DFT results

gas-phase dissociative ionization e⁻ + YCp2(SH) → YCp(SH) + Cp⁺ + 2 e⁻ by r2SCAN-D4//ωB97X-D3(BJ) (remark: not checked against measurements) → thermodynamic energy threshold E_thr at 0 K 12.68 eV